Simulation summary

HISS run on Ru3PtGeSi3, (110) film, about 11 Å thick, with Pb for the outermost Si (remark: doubtful) finished: density of states within about 0.2 eV of the Fermi level = 0.266 states/eV per atom
r2SCAN run on Al2Hf3 (space group #136), (100) slab, 7.5 Å thin film finished: density of states within about 0.2 eV of the Fermi level = 1.008 states/eV per atom
PBEsol run on Zn2Fe (space group #141), (001) slab, 10.9 Å thin film finished: density of states within about 0.2 eV of the Fermi level = 0.642 states/eV per atom, spin polarisation near the Fermi level = -47.76 %, largest spin moment on one atom = 2.316 μB
PBEsol run on Ti8Al (space group I4/mmm), (001) surface, 5.9 Å film finished: density of states within about 0.2 eV of the Fermi level = 1.411 states/eV per atom
rMS-RPBEl run on Al3Zn2 (space group #164), (0001) slab, 11.5 Å thin film finished: density of states within about 0.2 eV of the Fermi level = 0.435 states/eV per atom
HSE06 run on FeIr2Rh (space group Pmm2), (110) surface, 4.3 Å film (remark: not the ground state) finished: density of states within about 0.2 eV of the Fermi level = 0.563 states/eV per atom, spin polarisation near the Fermi level = -6.44 %, largest spin moment on one atom = 3.614 μB
PBEsol run on Co7Ti5 (space group #164), (10-10) slab, 12.4 Å thin film finished: density of states within about 0.2 eV of the Fermi level = 1.362 states/eV per atom, spin polarisation near the Fermi level = -6.05 %, largest spin moment on one atom = 0.724 μB
PBEsol run on Ge5Si3C2 (space group Imm2), (100) surface, 5.4 Å film (remark: doubtful: the cells may differ in a second way, such as a distortion that only some of them made, so their differences needn't come from the stated change) finished: density of states within about 0.2 eV of the Fermi level = 0.412 states/eV per atom